With r2SCAN+rVV10 with HSE06 band edges, we obtain for Be at the In position (BeIn) in cubic In3AlAs4 [P-43m] (ordered alloy, under the most favorable growth conditions for the defect, Δμ_Be = -0.11 eV and Δμ_In = -0.42 eV relative to the elemental phases) (remark: not checked against measurements) a formation energy with Fermi level at valence band top (charge -1) of 0.92 eV and a formation energy with Fermi level in mid gap of 0.41 eV. With r2SCAN with HSE06 band edges, we obtain for K at the Ba position (KBa) in tetragonal perovskite BaTiO3 (best-case growth conditions for incorporation, μ_K = -2.27 eV and μ_Ba = -5.61 eV with the elemental standard states as zero) (remark: the perfect host is probably unstable at 0 K; not checked against measurements) a formation energy with Fermi level at valence band top (charge +1) of 1.24 eV. Calculations on Sc on In's site in wurtzite InN [P63mc] (with chemical potentials relative to the elements of -4.17 eV for Sc and 0 eV for In) with r2SCAN with HSE06 band edges (remark: an unsure finite-size correction; not checked against measurements) yield a formation energy with Fermi level at valence band top (charge 0) of 0.66 eV and a formation energy with Fermi level in mid gap of 0.66 eV. With r2SCAN with HSE06 band edges + a polaron self-interaction correction, we obtain for Gd on Ge's site in α-quartz GeO2 [P3121] (in the growth that favours it most, with chemical potentials relative to the elements of -8.48 eV for Gd and -3.08 eV for Ge) (remark: not converged with the cell's size; the guest's 4f shell is frozen; not checked against measurements) a formation energy with Fermi level at valence band top (charge 0) of 3.79 eV. With HSE, we obtain for As at the Ge position (AsGe) in triclinic Ge4Se3S [P-1] (chemically ordered alloy, 2i position bonded to 1 sulfur and 2 selenium atoms at 2.53 Å on average, referenced to the pure elemental phases) (remark: not checked against measurements) a formation energy with Fermi level at valence band top (charge +1) of 0.15 eV. With HSE, we obtain for an interstitial W atom (W_i) in rhombohedral LaAlO3 [R-3c] (μ_i = μ_i(pure element) for every species) (remark: a lower state may be missing; an unsure finite-size correction; the guest may have taken a host atom's site; a hybrid suits this metal reservoir poorly; not checked against measurements) a formation energy with Fermi level at valence band top (charge +6) of -6.77 eV. Calculations on Ag at the Al position (AgAl) in zincblende AlP [F-43m] (best-case growth conditions for incorporation, μ_Ag = 0 eV and μ_Al = -1.42 eV with the elemental standard states as zero) with r2SCAN with HSE06 band edges (remark: not checked against measurements) yield a formation energy with Fermi level at valence band top (charge +1) of 1.84 eV, a formation energy with Fermi level at valence band top (charge 0) of 2.20 eV and a formation energy with Fermi level at valence band top (charge -2) of 4.76 eV. Calculations on C at the Zn position (CZn) in cubic Zn4SeS3 [P-43m] (ordered alloy, under the most favorable growth conditions for the defect, Δμ_C = 0 eV and Δμ_Zn = -1.7 eV relative to the elemental phases) with r2SCAN with HSE06 band edges (remark: not checked against measurements) yield a formation energy with Fermi level at valence band top (charge +2) of 2.61 eV, a formation energy with Fermi level at valence band top (charge +1) of 3.37 eV, a formation energy with Fermi level at valence band top (charge 0) of 4.91 eV, a formation energy with Fermi level at valence band top (charge -1) of 6.50 eV, a formation energy with Fermi level at valence band top (charge -2) of 9.08 eV and a formation energy with Fermi level in mid gap of 4.89 eV.